{"compound": "LaMg11Ag", "space_group": "C2/m", "system": "(110) surface, ending in Mg over LaMg4", "method": "r2SCAN meta-GGA", "E_vac − EF [eV]": 3.56}
{"compound": "monoclinic Ir4Si5(001) slab", "space_group": "P2_1/m", "system": "a half layer of Si termination above Si and Ir", "method": "r2SCAN meta-GGA", "E_vac − EF [eV]": 4.69}